When an unsupported 6-cation-layer HfO2 (101) slab cleaved from the tetragonal P42/nmc phase (indexed on a 3.6 × 3.6 × 5.2 Å cell, bare, doped with 1 N for O and 1 F for O per 45 Å² cell, dopants in the second cation layer) is calculated with r²SCAN+rVV10 (remark: not checked against measurements; includes the doped film's leaving its phase; the k-mesh can miss a band edge), the IE (dopant-side face) is 4.86 eV, the VBM depth below the far-side vacuum level is 7.25 eV, the electron affinity E_ea of the film face nearer the dopant atoms is 2.16 eV, the EA (far face) is 4.55 eV and the computed bandgap energy (counting any surface states) is 2.70 eV. When a vacuum-separated ZrO2 (110) slab containing 8 cation planes and constructed from the non-centrosymmetric orthorhombic structure (space group Pca2_1) (polar axis [001], NH occupying surface O sites at a coverage of 1 per 37 Å² on each face) is calculated with r²SCAN+rVV10 (remark: not checked against measurements; sensitive to the arrangement of H; the k-mesh can miss a band edge), the mean ionization potential (IP) of the top and bottom surfaces is 5.52 eV, the electron affinity averaged over both surfaces is 1.72 eV and the computed bandgap energy (counting any surface states) is 3.79 eV. When a vacuum-separated Hf0.5Zr0.5O2 (100) slab containing 6 cation planes and constructed from the non-centrosymmetric orthorhombic structure (space group Pca2_1) (both faces modified, each with 2 × (2 F replacing one O) per 26 Å² cell, Hf and Zr occupying alternate planes, polar along c) is calculated with HSE06 on r²SCAN+rVV10 geometries (remark: not checked against measurements; the k-mesh can miss a band edge), the ionization potential of the positively poled surface is 10.33 eV, the E_vac − E_VBM at the negative polar surface is 10.47 eV, the E_vac − E_CBM at the positive polar face is 4.64 eV, the E_ea (negatively polarised face) is 4.78 eV and the computed bandgap energy (counting any surface states) is 5.69 eV. We ran one-shot HSE06 on r²SCAN+rVV10 orbitals and geometries on an isolated slab of 8 cation layers cleaved from bulk brookite TiO2 parallel to (100) (indices based on a 9.2 × 5.4 × 5.1 Å unit cell, bare surfaces) (remark: not checked against measurements; the k-mesh can miss a band edge) and found that its mean ionization potential (IP) of the top and bottom surfaces is 8.75 eV.